tetragonal BaFe2O6Zr (#123) was studied in DFT (PBE) (remark: doubtful), where its magnetic moment per atom equals 0.41 Bohr magnetons per atom.